First-principles data

We ran harmonic transition-state theory on RPBE//rev-vdW-DF2 on the step in which adsorbed CH₃CH₂C(O)CHCCCH and adsorbed O react to give adsorbed CH₂CH₂C(O)CHCCCH and adsorbed OH on Ir(100) (remark: a lower path, on which other bonds change too, may exist) and found that its log10 of the forward rate constant in s⁻¹ at 200 °C, per site at unit coverages is -3.4, its log10 of the forward rate constant in s⁻¹ at 300 °C, per site at unit coverages is -0.6, its log10 of the forward rate constant in s⁻¹ at 400 °C, per site at unit coverages is 1.4 and its log10 k_b (s⁻¹ per site, unit coverages) at 300 °C is -1.5.

When the reaction RhF6* → RhF5* + F* on Rh(111) precovered with 6.0 CH3 per nm² (1.01 nm² cell) is calculated with harmonic transition-state theory on RPBE//rev-vdW-DF2 (remark: the search may have missed a lower arrangement of the layer; may be too fast, as any rise to the separated fragments isn't counted), the log10(k_f/s⁻¹) at 200 °C is 2.8, the log10(k_f/s⁻¹) at 300 °C is 4.5 and the log10(k_f/s⁻¹) at 400 °C is 5.7.

We ran harmonic transition-state theory on rev-vdW-DF2 on the reaction Ru(cyclo[C(CHCH3)CHCHCHCH])(EtCp)* → Ru(EtCp)* + cyclo[C(CHCH3)CHCHCHCH]* on Ru(10-11) (remark: this method missed its lab check on barriers; an adsorbate's ring lies on the surface, and has nearly left its metal; close to its periodic image, so may depend on the cell's size; no saddle, and the path may rise further) and found that its log10(k_f/s⁻¹) at 200 °C is -0.3, its log10(k_f/s⁻¹) at 300 °C is 2.2 and its log10(k_f/s⁻¹) at 400 °C is 3.9.